## Al4PAs3 (space group Cm), neutral antisite P on the As sublattice (site 2 of 4), 32-atom cell, from the pure elements
MACE-MPA-0 (machine-learned potential) results
energy of formation: -0.24 eV

## ZnIn2GeO6 (space group R-3), neutral antisite In on the Ge sublattice, 40-atom cell, from the pure elements
PW91 results
remark: doubtful: it includes the strain energy of another functional's geometry
energy of formation: 2.50 eV